The reaction RuCpEt(CO)2 → Ru(C5H5)Et(CO)* + CO* (RuCpEt(CO)2 = dicarbonyl(cyclopentadienyl)(ethyl)ruthenium) at a full inhibitor layer of aniline (bound by aniline → C6H6N* + ½ H2; 5.4 per nm²), less one molecule per cell, on clean Cu(111) surface (in-plane cell area 1.48 nm²) was studied in optB88-vdW//r2SCAN+rVV10 (remark: not checked against measurements; a lower path may exist; a surface atom is drawn up, over an unknown barrier; from a constrained structure, not a true saddle; the inhibitors move aside, over an unknown barrier), where its E_TS − E(separated reactants) equals 2.65 eV, its energy barrier with respect to the adsorbed state equals 3.39 eV and its E_TS(inhibited) − E_TS(uninhibited), each at its best site equals 2.88 eV.
The reaction Ru(EtCp)(dmpd) → Ru(EtCp)* + dmpd* (Ru(EtCp)(dmpd) = (2,4-dimethylpentadienyl)(ethylcyclopentadienyl)ruthenium) on clean Pt(111) surface (in-plane cell area 1.07 nm²) was studied in r2SCAN+rVV10 (remark: this method missed its lab check on barriers; a higher saddle may lie on the way; crowded by its periodic images; its electronic state is in doubt; the saddle may be that of another motion), where its E_TS − E(separated reactants) equals -1.71 eV.
The reaction Mo(CO)6 → Mo(CO)5* + CO* at a full inhibitor layer of aniline (bound by aniline → C6H6N* + ½ H2; 2.7 per nm²) on clean W(110) surface (in-plane cell area 1.48 nm²) was studied in optB88-vdW//r2SCAN+rVV10 (remark: not checked against measurements; the top may be a constrained point on the way into the layer), where its E_TS − E(separated reactants) equals -0.13 eV and its E_TS(inhibited) − E_TS(uninhibited), each at its best site equals 4.37 eV.
The reaction O-[C6H12BO2]* + Hf(NMe2)4 → O-Hf(NMe2)3* + [C6H12BO2]NMe2 (Hf(NMe2)4 = tetrakis(dimethylamido)hafnium) at a full inhibitor layer of pinacolborane (bound by HBpin + H* → BC6H12O2* + H2; 3.3 per nm²) on amorphous HfO2 with 6.7 OH per nm² (1.19 nm² cell) was studied in optB88-vdW//r2SCAN+rVV10 (remark: not checked against measurements; from a constrained structure, not a true saddle; one patch of a glass that a learned potential made), where its E_TS − E(separated reactants) equals 5.82 eV and its energy barrier with respect to the adsorbed state equals 6.76 eV.
Within rev-vdW-DF2//r2SCAN+rVV10, the reaction MoO2Cl2 → MoO2Cl* + Cl* at a full inhibitor layer of (dimethylamino)trimethylsilane (bound by SiMe3(NMe2) → SiC5H14N* + ½ H2; 2.0 per nm²) on clean Rh(111) surface (in-plane cell area 0.99 nm²) (remark: not checked against measurements; its electronic state is in doubt; r2SCAN+rVV10's magnetism here may be an artefact) is found to have an E_TS − E(separated reactants) of -0.59 eV, an energy barrier with respect to the adsorbed state of 1.07 eV and a reaction energy before product desorption, relative to the separated reactants of -2.27 eV.
Within optB88-vdW//r2SCAN+rVV10, the reaction MoO2Cl2 → MoOCl2* + O* at a full inhibitor layer of hexanethiol (bound by HexSH → C6H13S* + ½ H2; 5.9 per nm²), less one molecule per cell, on clean Mo(110) surface (in-plane cell area 1.54 nm²) (remark: not checked against measurements; the inhibitors move aside, over an unknown barrier; the reference layer relaxed to a lower form; the top may be a constrained point on the way into the layer) is found to have an E_TS − E(separated reactants) of -0.38 eV and an E_TS(inhibited) − E_TS(uninhibited), each at its best site of 4.25 eV.
Within r2SCAN+rVV10, the reaction Ru(tmm)(CO)3 → Ru(tmm)(CO)2* + CO* (Ru(tmm)(CO)3 = tricarbonyl(trimethylenemethane)ruthenium) at a full inhibitor layer of 1,2-ethanedithiol (bound by ethanedithiol → C2H5S2* + ½ H2; 3.4 per nm²), less one molecule per cell, on clean (100)-oriented TiN surface (in-plane cell area 1.78 nm²) (remark: not checked against measurements; from a constrained structure, not a true saddle; its electronic state is in doubt; the reference layer relaxed to a lower form; the top may be a constrained point on the way into the layer) is found to have an E_TS − E(separated reactants) of 0.30 eV, an energy barrier with respect to the adsorbed state of 1.20 eV and an E_TS(inhibited) − E_TS(uninhibited), each at its best site of 1.07 eV.
Within ωB97M-V//r2SCAN+rVV10, the reaction O-H* + Ru(tmm)(CO)3 → O-Ru(CO)3(tmm·H)* (Ru(tmm)(CO)3 = tricarbonyl(trimethylenemethane)ruthenium) at a full inhibitor layer of (dimethylamino)trimethylsilane (bound by SiMe3(NMe2) + H* → SiC3H9* + C2H7N; 2.5 per nm²), less one molecule per cell, on OH-terminated α-cristobalite SiO2(101) (single silanols, 4.9 OH/nm²) (in-plane cell area 1.63 nm²) (remark: not checked against measurements) is found to have an E_TS − E(separated reactants) of 0.61 eV, an energy barrier with respect to the adsorbed state of 1.41 eV, an E_TS(inhibited) − E_TS(uninhibited), each at its best site of -0.13 eV and a reaction energy before product desorption, relative to the separated reactants of -0.80 eV.
Within r2SCAN+rVV10, the reaction [C4H9S]* + Ta(NtBu)(NMe2)3 → NMe2* + [C4H9S]Ta(NtBu)(NMe2)2 (Ta(NtBu)(NMe2)3 = (tert-butylimido)tris(dimethylamido)tantalum) at a full inhibitor layer of butanethiol (bound by BuSH → C4H9S* + ½ H2; 5.7 per nm²) on clean Ru(0001) surface (in-plane cell area 1.57 nm²) (remark: not checked against measurements; a surface atom is drawn up, over an unknown barrier; from a constrained structure, not a true saddle) is found to have an E_TS − E(separated reactants) of 8.19 eV and an energy barrier with respect to the adsorbed state of 8.94 eV.
The reaction Mo(PhEt)2 → Mo(PhEt)* + PhEt (Mo(PhEt)2 = bis(ethylbenzene)molybdenum) on Al2O3 (amorphous, bare surface) (in-plane cell area 1.11 nm²) was studied in optB88-vdW//r2SCAN+rVV10 (remark: r2SCAN+rVV10 missed its lab check on barriers; a lower path may exist; from a constrained structure, not a true saddle; one patch of a glass that a learned potential made), where its E_TS − E(separated reactants) equals -0.74 eV.
Within r2SCAN+rVV10, the reaction O-H* + Hf(NMe2)4 → O-Hf(NMe2)3* + HNMe2 (Hf(NMe2)4 = tetrakis(dimethylamido)hafnium) at a full inhibitor layer of 3-hexyne (bound by hexyne + H* → C6H11*; 2.7 per nm²), less one molecule per cell, on amorphous MoO3 with 4.1 OH per nm² (a model of molybdenum's native oxide) (1.46 nm² cell) (remark: not checked against measurements; a surface atom is drawn up, over an unknown barrier; from a constrained structure, not a true saddle; one patch of a glass that a learned potential made) is found to have an E_TS − E(separated reactants) of -1.28 eV.
The reaction Ru(EtCp)2 → C14H17Ru* + H* (by C-H scission; Ru(EtCp)2 = bis(ethylcyclopentadienyl)ruthenium) at a full inhibitor layer of aniline (bound by aniline → C6H6N* + H*; 2.7 per nm²), less one molecule per cell, on bare (010) surface plane of NiSi (Pnma indexing, shortest cell edge along b) (in-plane cell area 1.13 nm²) was studied in rev-vdW-DF2//r2SCAN+rVV10 (remark: not checked against measurements; the slab has a lower form), where its E_TS − E(separated reactants) equals 0.15 eV, its E_TS(inhibited) − E_TS(uninhibited), each at its best site equals 1.18 eV and its reaction energy before product desorption, relative to the separated reactants equals 0.11 eV.
Within rev-vdW-DF2//r2SCAN+rVV10, the reaction [C4H9S]* + Hf(NMe2)4 → NMe2* + [C4H9S]Hf(NMe2)3 (Hf(NMe2)4 = tetrakis(dimethylamido)hafnium) at a full inhibitor layer of butanethiol (bound by BuSH → C4H9S* + ½ H2; 6.5 per nm²), less one molecule per cell, on clean (110)-oriented NiAl surface (in-plane cell area 0.92 nm²) (remark: not checked against measurements; a lower path may exist; a surface atom is drawn up, over an unknown barrier; an inhibitor lifts off the surface, over an unknown barrier; from a constrained structure, not a true saddle; the reference layer relaxed to a lower form) is found to have an E_TS − E(separated reactants) of 2.23 eV and an energy barrier with respect to the adsorbed state of 2.97 eV.
The reaction Ge-H* + Ru(tmm)(CO)3 → Ge-Ru(CO)3(tmm·H)* (Ru(tmm)(CO)3 = tricarbonyl(trimethylenemethane)ruthenium) at a full inhibitor layer of (dimethylamino)trimethylsilane (bound by SiMe3(NMe2) + H* → SiC3H9* + C2H7N; 3.3 per nm²), less one molecule per cell, on OH/H-terminated Si0.5Ge0.5(100) (Si-OH and Ge-H on every dimer, alternating from side to side along the row) (in-plane cell area 1.22 nm²) was studied in HSE06-D3(BJ)//r2SCAN+rVV10 (remark: not checked against measurements; from a constrained structure, not a true saddle; one random arrangement of the alloy), where its E_TS − E(separated reactants) equals 0.63 eV, its energy barrier with respect to the adsorbed state equals 1.22 eV and its E_TS(inhibited) − E_TS(uninhibited), each at its best site equals -0.30 eV.
Within r2SCAN+rVV10, the reaction MoO2(acac)2 → C10H13MoO6* + H* (by C-H scission, with the H going to the surface's N; MoO2(acac)2 = bis(acetylacetonato)dioxomolybdenum) on bare TaN(100) (cubic, distorted) (in-plane cell area 1.54 nm²) (remark: this method missed its lab check on barriers; a structure isn't fully relaxed; crowded by its periodic images; other bonds change too; the ideal slab's distortion is peculiar to this cell) is found to have an E_TS − E(separated reactants) of -7.33 eV.
Within HSE06-D3(BJ)//r2SCAN+rVV10, the reaction Co(C5H5)* + H2 → CoH* + CpH on amorphous Si3N4 with 4.3 NH2 and 4.3 NH per nm², carrying the product of N-H* + CoCp2 → N-Co(C5H5)* + CpH (in-plane cell area 1.16 nm²) (remark: not checked against measurements; its edge-sharing tetrahedra may be unusually reactive; one patch of a glass that a learned potential made; the precursor's own reaction is doubtful; the reference surface relaxed to a lower form; the slab has a lower form) is found to have an E_TS − E(separated reactants) of 0.58 eV, a reaction energy before product desorption, relative to the separated reactants of 0.42 eV, a ΔE, separated reactants → separated products of 1.26 eV, an overall reaction energy, separated reactants to separated products (annealed surface) of 0.67 eV and a ΔE_des (gaseous product) of 0.84 eV.
The reaction Ru(dmpd)* + H2 → RuH(dmpd)* + H* (with that H on an atom that held the fragment) on a-Ta2O5:OH (4.7 per nm²) with O-Ru(dmpd)* from the O-H* + Ru(dmpd)2 → O-Ru(dmpd)* + Hdmpd step (in-plane cell area 1.27 nm²) was studied in HSE06-D3(BJ)//r2SCAN+rVV10 (remark: not checked against measurements; a lower path may exist; an unconfirmed saddle; one patch of a glass that a learned potential made; the precursor's own reaction is doubtful; the slab has a lower form), where its E_TS − E(separated reactants) equals 0.62 eV.
The reaction [C2H5O]* + MoCl5 → Cl* + [C2H5O]MoCl4 at a full inhibitor layer of ethanol (bound by EtOH + OH* → C2H5O* + H2O; 3.4 per nm²), less one molecule per cell, on amorphous WO3 slab with a surface OH density of 4.1 per nm², modeling the native oxide on tungsten (in-plane cell area 1.46 nm²) was studied in rev-vdW-DF2//r2SCAN+rVV10 (remark: not checked against measurements; a higher saddle may lie on the way; a lower path may exist; an unconfirmed saddle; one patch of a glass that a learned potential made), where its E_TS − E(separated reactants) equals 0.91 eV and its energy barrier with respect to the adsorbed state equals 1.77 eV.
Within r2SCAN+rVV10, the reaction Ru(tmm)(CO)3 → C7H5O3Ru* + H* (by C-H scission; Ru(tmm)(CO)3 = tricarbonyl(trimethylenemethane)ruthenium) on bare TiC(100) (1.21 nm² cell) (remark: this method missed its lab check on barriers) is found to have an E_TS − E(separated reactants) of -0.11 eV.
Within optB88-vdW//r2SCAN+rVV10, the reaction O-[C6H11]* + HfCl4 → O-HfCl3* + [C6H11]Cl* at a full inhibitor layer of 3-hexyne (bound by hexyne + H* → C6H11*; 2.8 per nm²), less one molecule per cell, on wurtzite CoO(0001) with 5.7 bridging OH per nm² (a model of cobalt's native oxide) (1.40 nm² cell) (remark: not checked against measurements; an unconfirmed saddle; this method nearly closes the oxide's gap) is found to have an E_TS − E(separated reactants) of -0.12 eV and an energy barrier with respect to the adsorbed state of 2.80 eV.